DFT results

Crystal	Space group	Case	Functional	Remark	Result
tetragonal AlCuTa	P4/nmm	-	r2SCAN	-	ρ × λ parallel to the c axis 25.64 10⁻¹⁶ Ω m²
MgTiNiCu	F-43m	-	MACE-MPA-0 (machine-learned potential)	-	longitudinal wave speed c_L in a polycrystal 5.247 km/s; transverse elastic wave velocity in the polycrystal 2.551 km/s; Debye characteristic temperature from elastic data 351.7 K
orthorhombic IrRu5CrTi	Amm2	-	r2SCAN	-	calculated bandgap energy 0.00 eV
rhombohedral Al3CoTi2	R-3m	-	r2SCAN	-	ΔE_f -0.44 eV atom⁻¹
infinite-layer NiLaO2	-	-	r2SCAN	doubtful; without LO-TO splitting	ω_max(Γ) 546 cm^-1
LaZrB4	P6/mmm	-	PBEsol	-	DOS near E_F (about ±0.2 eV) 0.323 states/eV per atom; G_H 171.1 GPa; E_VRH 390.9 GPa; C11 404.9 GPa; C12 51.57 GPa; C13 84.12 GPa
hexagonal TiHfNS	P6_3mc	-	HSE06	-	calculated bandgap energy 0.00 eV
triclinic FeC2N2S2	P-1	-	BEEF-vdW	-	net magnetization 0.00 μB per atom
trigonal Al3RhTi2	P3m1	-	HSE06	-	ΔE_f -0.40 eV atom⁻¹
orthorhombic Ti2CdZnMg2O8	Imm2	-	PBE0	-	bulk modulus K 161 GPa
Sc3AlB8	P6/mmm	-	r2SCAN	-	ΔE_f -0.70 eV atom⁻¹
CsKP2O4	C2	-	r2SCAN	doubtful	electron effective mass m* 1.12 m_0
rhombohedral Li4NaNBr2	R-3m	-	MACE-MPA-0 (machine-learned potential)	-	lowest zone-center optical phonon frequency (negative if imaginary) 67.08 cm^-1
InAlN2	P3m1	+0.5% biaxial strain in the (11-20) plane	PET-MAD-S 1.6 (machine-learned potential)	-	mean atomic volume 13.0 Å^3/atom
trigonal AlSbSiS	P3m1	-	MACE-MPA-0+D3(BJ) (machine-learned potential)	without LO-TO splitting	ω_max(Γ) 409 cm^-1
AgNaSn2I6	R3	-	WC	-	Debye characteristic temperature from elastic data 93.68 K
trigonal Ga4PAsSb2	P3m1	-	PET-OMat-S (machine-learned potential)	-	lowest zone-center optical phonon frequency (negative if imaginary) 35.02 cm^-1; isotropic average of the lattice thermal conductivity tensor at 300 K 12.43 W m⁻¹ K⁻¹; lattice contribution to the thermal conductivity normal to the c axis at 300 K 14.10 W m⁻¹ K⁻¹; c-axis phonon thermal conductivity κ_ph at T = 300 K 9.072 W m⁻¹ K⁻¹; lattice thermal conductivity (κ_xx + κ_yy + κ_zz)/3 at 300 K with one isotope per element 12.62 W m⁻¹ K⁻¹
GaAlB2N4	Amm2	-0.75% biaxial strain in the (001) plane	DD-r2SCANH	-	calculated E_g^dir 5.215 eV
CsRb3Pd2H8	P-4	-	PBEsol	-	static dielectric constant 6.2
Sr2TiNbO6	I4/m	+1% uniaxial strain along [110]	PBEsol	-	DOS near E_F (about ±0.2 eV) 0.212 states/eV per atom; elastic strain energy 1.081 meV atom⁻¹; uniaxial stress (tension positive) 2.785 GPa
hexagonal Ga2Mo2C	P6_3/mmc	-	PET-OMAD-S (machine-learned potential)	-	lowest zone-center optical phonon frequency (negative if imaginary) 19.86 cm^-1
tetragonal Ge3Si	P-4m2	at 8 GPa	Tersoff (force field)	-	mean atomic volume 20.2 Å^3/atom
Nb3W5	I-4m2	-	PBEsol	-	lowest zone-center optical phonon frequency (negative if imaginary) 127.1 cm^-1; e-ph resistivity at 300 K (I ∥ ab) 4.145 μΩ-cm; c-axis ρ_e-ph at 300 K 5.357 μΩ-cm; electron-phonon coupling constant λ 0.216; electronic mean free path at T = 300 K 19.71 nm
Ca8Zn3Ag	P422	-	N12	-	mean atomic volume 30.3 Å^3/atom